ZnBeGeSiN4 in Pmn21 was studied in derived from a search for surface states (r2SCAN), where its semi-local surface gap normalised to the bulk value, E_g,surf/E_g,bulk equals 87 %. Within derived from a search for surface states (r2SCAN+rVV10), In2Se2S in I41md is found to have a semi-local surface gap normalised to the bulk value, E_g,surf/E_g,bulk of 0.00 %. Within derived from a search for surface states (r2SCAN), MgZnBe2Se4 in Pc (remark: may differ on a face or cut of like energy) is found to have a semi-local surface gap normalised to the bulk value, E_g,surf/E_g,bulk of 100 %. BaSrCu2TeSeF2 in P4/nmm was studied in derived from a search for surface states (r2SCAN) (remark: may differ on a face or cut of like energy), where its semi-local surface gap normalised to the bulk value, E_g,surf/E_g,bulk equals 75 %. Within derived from a search for surface states (r2SCAN), MgHfO3 in R3c (remark: may differ on a face or cut of like energy) is found to have a semi-local surface gap normalised to the bulk value, E_g,surf/E_g,bulk of 72 %. MgHg2Se2S in Cmc21 was studied in derived from a search for surface states (r2SCAN+rVV10), where its semi-local surface gap normalised to the bulk value, E_g,surf/E_g,bulk equals 100 %. Within derived from a search for surface states (r2SCAN), Sc4Sn3O12 in P-1 (remark: may differ on a face or cut of like energy) is found to have a semi-local surface gap normalised to the bulk value, E_g,surf/E_g,bulk of 86 %. Within derived from a search for surface states (r2SCAN+rVV10), CdBeSe2 in I-42d (remark: may differ on a face or cut of like energy) is found to have a semi-local surface gap normalised to the bulk value, E_g,surf/E_g,bulk of 100 %. AgCuMgSiTe3Se in Pc was studied in derived from a search for surface states (r2SCAN+rVV10), where its semi-local surface gap normalised to the bulk value, E_g,surf/E_g,bulk equals 95 %. Within derived from a search for surface states (r2SCAN), MgZnBe2Te4 in I-4 is found to have a semi-local surface gap normalised to the bulk value, E_g,surf/E_g,bulk of 94 %. Zn2Be4SeS5 in Cm was studied in derived from a search for surface states (r2SCAN+rVV10) (remark: may differ on a face or cut of like energy), where its semi-local surface gap normalised to the bulk value, E_g,surf/E_g,bulk equals 93 %. Within derived from a search for surface states (r2SCAN+rVV10), B3 AlAs is found to have a semi-local surface gap normalised to the bulk value, E_g,surf/E_g,bulk of 73 %. Within derived from a search for surface states (r2SCAN+rVV10), CdZnBe2Te4 in Pmn21 (remark: may differ on a face or cut of like energy) is found to have a semi-local surface gap normalised to the bulk value, E_g,surf/E_g,bulk of 100 %. Al2Ge3O9 in P321 was studied in derived from a search for surface states (r2SCAN) (remark: may differ on a face or cut of like energy), where its semi-local surface gap normalised to the bulk value, E_g,surf/E_g,bulk equals 52 %. ZnP2 in Pna21 was studied in derived from a search for surface states (r2SCAN), where its semi-local surface gap normalised to the bulk value, E_g,surf/E_g,bulk equals 100 %. Within derived from a search for surface states (r2SCAN+rVV10), Ag2MgSn2Cl8 in Pnn2 is found to have a semi-local surface gap normalised to the bulk value, E_g,surf/E_g,bulk of 100 %. Ag2SnCl4 in Fmm2 was studied in derived from a search for surface states (r2SCAN+rVV10) (remark: may differ on a face or cut of like energy), where its semi-local surface gap normalised to the bulk value, E_g,surf/E_g,bulk equals 99 %. ordered In0.5Al0.5P in Pmn21 was studied in derived from a search for surface states (r2SCAN) (remark: may differ on a face or cut of like energy), where its semi-local surface gap normalised to the bulk value, E_g,surf/E_g,bulk equals 82 %. Al4Ge3O12 in P21212 was studied in derived from a search for surface states (r2SCAN) (remark: may differ on a face or cut of like energy), where its semi-local surface gap normalised to the bulk value, E_g,surf/E_g,bulk equals 95 %. MgSiN2 in Pmc21 was studied in derived from a search for surface states (r2SCAN), where its semi-local surface gap normalised to the bulk value, E_g,surf/E_g,bulk equals 68 %. Within derived from a search for surface states (r2SCAN+rVV10), (H3O)NH4Ge2I6 in R3 (remark: may differ on a face or cut of like energy) is found to have a semi-local surface gap normalised to the bulk value, E_g,surf/E_g,bulk of 100 %. Mg6SbAsN2 in Pmma was studied in derived from a search for surface states (r2SCAN+rVV10) (remark: may differ on a face or cut of like energy), where its semi-local surface gap normalised to the bulk value, E_g,surf/E_g,bulk equals 76 %. Mg4B6O13 in I-43m was studied in derived from a search for surface states (r2SCAN), where its semi-local surface gap normalised to the bulk value, E_g,surf/E_g,bulk equals 94 %.